[r2SCAN+U] cubic Mn3BeO4 (P-43m): mass density = 4.40 g/cc
[r2SCAN+U] NiTiSiO5 (P21/m): mass density = 3.78 g/cc, ΔE vs. competing phases = 21 meV atom⁻¹
[r2SCAN] tetragonal V2Ba2O5 (P4/mmm): mass density = 6.04 g/cc, ΔE vs. competing phases = 90 meV atom⁻¹, E_coh = 5.84 eV atom⁻¹, density of states at the Fermi energy = 0.45 per eV per atom
[r2SCAN] orthorhombic HfGaHO3 (Pbca): mass density = 6.52 g/cc, E_coh = 5.79 eV atom⁻¹
[r2SCAN+U] tetragonal GaFe3K4O8 (P-4): mass density = 3.47 g/cc, ΔE vs. competing phases = 15 meV atom⁻¹
[r2SCAN] tetragonal AgKF4 (I4/mcm): mass density = 3.76 g/cc, ΔE vs. competing phases = -75 meV atom⁻¹, E_coh = 3.12 eV atom⁻¹; vs measured: density = 3.81 g/cm³ (KBrF4 type, powder, X-ray density)
[r2SCAN] AlMo3N5 (Pmm2): mass density = 7.03 g/cc, E_coh = 5.66 eV atom⁻¹, density of states at the Fermi energy = 0.142 per eV per atom
[r2SCAN+rVV10] monoclinic IrSnTeSe6 (P2/m): mass density = 6.82 g/cc, ΔE vs. competing phases = 14 meV atom⁻¹, E_coh = 3.59 eV atom⁻¹, density of states at the Fermi energy = 0.20 per eV per atom